Computed values

Compound & System & Functional & Remark & Result \\
\hline
amorphous SiO2 with 4.1 OH per nm² & reaction O-H* + MoO2Cl2 → O-MoO2Cl* + HCl at a full inhibitor layer of acetic acid (bound by AcOH + OH* → C2H3O2* + H2O; 3.4 per nm²), less one molecule per cell,, 1.45 nm² cell, gas at 10 Pa & transition-state theory on optB88-vdW//r²SCAN+rVV10 & not checked against measurements; an unconfirmed saddle; one patch of a glass that a learned potential made; the slab has a lower form; with estimated vibrations & Arrhenius activation energy of the reaction from the adsorbed state at 400 °C 0.76 eV; log10 of the forward rate constant from the adsorbed state (s⁻¹) at 400 °C 7.5; log10 k_r (reverse reaction, k_r in s⁻¹) at 400 °C 10.2; log10 of the reaction probability per surface collision at 400 °C -3.9 \\
non-crystalline Al₂O₃ with 7.2 surface OH groups per square nanometer & reaction O-H* + HfCl4 → O-HfCl3* + HCl at a full inhibitor layer of ethanol (bound by EtOH + OH* → C2H5O* + H2O; 5.4 per nm²), less one molecule per cell,, 1.11 nm² surface unit cell, gas-phase pressure of 10 Pa & transition-state theory on r²SCAN+rVV10 & not checked against measurements; one patch of a glass that a learned potential made; the slab has a lower form; with estimated vibrations & Arrhenius activation energy of the reaction from the adsorbed state at 250 °C 0.95 eV; lg(A/s⁻¹) for the forward reaction of the adsorbed reactant, T = 250 °C 13.1; log10 of the forward rate constant from the adsorbed state (s⁻¹) at 250 °C 4.0; log10 k_r (reverse reaction, k_r in s⁻¹) at 250 °C 12.5; log10 of the reaction probability per surface collision at 250 °C -0.1 \\
clean Ru(0001) & reaction HfCp2Cl2 → Hf(C5H5)2Cl* + Cl* (HfCp2Cl2 = dichlorobis(cyclopentadienyl)hafnium) at a full inhibitor layer of acetic acid (bound by AcOH → C2H3O2* + ½ H2; 7.6 per nm²), less one molecule per cell,, 1.57 nm² surface unit cell, gas-phase pressure of 10 Pa & transition-state theory on rev-vdW-DF2//r²SCAN+rVV10 & not checked against measurements; an unconfirmed saddle; with estimated vibrations & Arrhenius activation energy of the reaction from the adsorbed state at 250 °C 1.80 eV; log10 of the forward rate constant from the adsorbed state (s⁻¹) at 250 °C -5.7; log10 of the one-way (forward) rate per site in s⁻¹ at 250 °C, with no reverse reaction -16.5 \\
amorphous HfO2 with 6.7 OH per nm² & reaction O-H* + SiMe3(NMe2) → O-SiMe3* + HNMe2 (SiMe3(NMe2) = (dimethylamino)trimethylsilane), 1.19 nm² cell, gas at 10 Pa & transition-state theory on optB88-vdW//r²SCAN+rVV10 & r2SCAN+rVV10 missed its lab check on sticking probabilities; one patch of a glass that a learned potential made & Arrhenius activation energy of the reaction from the adsorbed state at 250 °C 0.74 eV; log10 of the forward rate constant from the adsorbed state (s⁻¹) at 250 °C 4.7; log10 k_r (reverse reaction, k_r in s⁻¹) at 250 °C 2.7; log10 of the reaction probability per surface collision at 250 °C -4.6 \\